## In3S4 in Cmmm
BEEF-vdW results
DOS near EF (about ±0.2 eV): 0.146 states/eV per atom

## monoclinic Na6CdSn2 intermetallic in C2/m, pressurized to 4 GPa
DFT (PBEsol) results
DOS near EF (about ±0.2 eV): 0.160 states/eV per atom

## Li3ReH6 in Fm-3m
PBEsol+SOC results
DOS near EF (about ±0.2 eV): 0.299 states/eV per atom
largest local magnetic moment (spin contribution): 1.678 Bohr magnetons
maximum on-site orbital magnetic moment (absolute value): 0.289 Bohr magnetons

## tetragonal VMo8 intermetallic in I4/mmm, under biaxial strain of +2.4% in the (001) plane
DFT (LDA) results
DOS near EF (about ±0.2 eV): 0.582 states/eV per atom
strain energy Es: 27.35 meV/atom
average in-plane stress (tensile positive): 11.98 GPa

## rhombohedral Pd3SeS5 in R3, under biaxial strain of +2% in the (0001) plane
DFT (LDA) results
DOS near EF (about ±0.2 eV): 0.356 states/eV per atom

## orthorhombic silver fluoride AgF2 in Immm, under biaxial strain of +1.5% in the (010) plane
HSE06+D3(BJ) results
remark: doubtful: the run may have ended in a false, metastable or unconverged electronic or spin state
DOS near EF (about ±0.2 eV): 0.150 states/eV per atom

## Ti2ZrSe2Te4 in P3m1, -1.6% biaxial strain in the (0001) plane
rVV10 results
DOS near EF (about ±0.2 eV): 0.725 states/eV per atom
strain energy Es: 4.443 meV/atom
average in-plane stress (tensile positive): -1.395 GPa

## ZrSe3 in P21/m, +2.25% shear strain between [010] and [100]
GFN1-xTB (tight binding) results
remark: doubtful: it relaxed to a cell whose proportions differ from the given one's by over 8%
DOS near EF (about ±0.2 eV): 0.058 states/eV per atom
strain energy Es: 0.932 meV/atom
shear stress component: 0.559 GPa